{"compound": "orthorhombic LaPrNi8Ru2", "space_group": "Pmma", "method": "r2SCAN", "formation energy per atom [eV/atom]": -0.1}
{"compound": "Be2TeSe", "space_group": "Pca21", "method": "r2SCAN+rVV10", "formation energy per atom [eV/atom]": -0.7}
{"compound": "tetragonal PdAl2", "space_group": "I4/mmm", "method": "r2SCAN", "formation energy per atom [eV/atom]": -0.6}
{"compound": "orthorhombic Er2RhSi3", "space_group": "C2221", "method": "r2SCAN+rVV10", "formation energy per atom [eV/atom]": -1.0}
{"compound": "orthorhombic ordered In0.5Ga0.5Te", "space_group": "Pbca", "method": "r2SCAN", "formation energy per atom [eV/atom]": -0.5}
{"compound": "monoclinic Sr4Bi6Se13", "space_group": "P21/m", "method": "r2SCAN+rVV10", "formation energy per atom [eV/atom]": -1.1}
{"compound": "hexagonal Y2Ir12Si7", "space_group": "P-6", "method": "r2SCAN", "formation energy per atom [eV/atom]": -0.9}
{"compound": "tetragonal ruthenium sesquisilicide", "method": "r2SCAN", "formation energy per atom [eV/atom]": -0.6}
{"compound": "orthorhombic Mg3CdV4F16", "space_group": "Cmmm", "method": "r2SCAN+U", "formation energy per atom [eV/atom]": -3.2}
{"compound": "K2Ca3Co8Ge8", "space_group": "I4/mmm", "method": "r2SCAN+rVV10", "formation energy per atom [eV/atom]": -0.3}
{"compound": "trigonal PdCu2Al3", "space_group": "P-3m1", "method": "r2SCAN", "formation energy per atom [eV/atom]": -0.4}
{"compound": "tetragonal GaSnTaO6", "space_group": "P42nm", "method": "LDA", "formation energy per atom [eV/atom]": -2.5}
{"compound": "cubic SrRuSi", "space_group": "P213", "method": "r2SCAN", "formation energy per atom [eV/atom]": -0.4}
{"compound": "triclinic Zr18V2O41", "space_group": "P-1", "method": "r2SCAN+U", "formation energy per atom [eV/atom]": -3.6}
{"compound": "Na6Ba3Zr26N39", "space_group": "P1", "method": "r2SCAN", "formation energy per atom [eV/atom]": -1.6}
{"compound": "Ba3Fe2O5Br2", "space_group": "I213", "method": "r2SCAN+U+rVV10", "formation energy per atom [eV/atom]": -2.5}
{"compound": "NbO-type molybdenum mononitride", "experiment": "MoN (phase not stated): formation enthalpy -70 kJ/mol, or -0.363 eV/atom", "method": "PBEsol", "formation energy per atom [eV/atom]": -0.5}
{"compound": "SrRuO4", "space_group": "P-6", "method": "r2SCAN", "formation energy per atom [eV/atom]": -1.8}
{"compound": "tetragonal BaWS4", "space_group": "I41/a", "method": "r2SCAN", "formation energy per atom [eV/atom]": -1.2}
{"compound": "BiIn2Te4", "space_group": "I4/m", "method": "r2SCAN+rVV10", "formation energy per atom [eV/atom]": -0.3}
{"compound": "hexagonal Y4CuAu3Si4", "space_group": "P63/mmc", "method": "r2SCAN", "formation energy per atom [eV/atom]": -0.9}
{"compound": "tetragonal NiCuAl3", "space_group": "I4mm", "method": "r2SCAN", "formation energy per atom [eV/atom]": -0.3}
{"compound": "Ba", "space_group": "Im-3m", "method": "r2SCAN", "formation energy per atom [eV/atom]": 0.0}
{"compound": "monoclinic arsenic pentoxide (As2O5)", "space_group": "C2/c", "experiment": "As2O5 (P212121): formation enthalpy -221.1 kcal/mol (298 K)", "method": "r2SCAN+rVV10", "formation energy per atom [eV/atom]": -1.2}